Computed values

Q: What does r²SCAN + spin-orbit coupling give for BiCuS2 [Pnma] (remark: The undoped crystal's own electrons and holes change the coefficient by 10 μV/K or more up to 10¹⁹ per cm³ at 600 K and up to 10²⁰ at 900 K, and the second set's often at heavier doping and lower temperature too. Those values, of which some even have their sign reversed, hang on the gap, and on giving electrons and holes the same relaxation time. r2SCAN usually makes a gap too narrow. HSE06 gives these bands a gap of 1.07 eV)?
A: The Seebeck tensor component Scc at 300 K without doping is -733 μV K⁻¹, the Seebeck tensor component Scc at 600 K without doping is -342 μV K⁻¹ and the Seebeck tensor component Scc at 900 K without doping is -187 μV K⁻¹.

Task: estimate the r2SCAN result for monoclinic thulium oxyorthosilicate (Tm2SiO5) [P21/c, no. 14] (at 300 K).
Answer: 100 × F_cubic/F_harmonic at classical thermal displacements 13, four-phonon scattering as a percentage of all scattering of heat-carrying phonons 6 and 100 × κC/(κP + κC) 12